SiH3(NiPr2) adsorbed on Si(111), with one CH3 on each top Si atom, coverage 0.87 per nm², intact
functional: r2SCAN+rVV10
shortest non-bonded adsorbate H to surface H distance: 2.26 Å

HNEtMe adsorbed on Si0.5Ge0.5(100)-(2×1), with one H on each dimer atom, coverage 0.82 per nm², intact
functional: r2SCAN+rVV10
remark: one random arrangement of the alloy
shortest non-bonded adsorbate H to surface H distance: 2.15 Å

SiMe3(NHSiMe3) adsorbed on α-cristobalite SiO2(101) with 4.9 Si-CH3 per nm², coverage 0.61 per nm², intact
functional: r2SCAN+rVV10
shortest non-bonded adsorbate H to surface H distance: 2.19 Å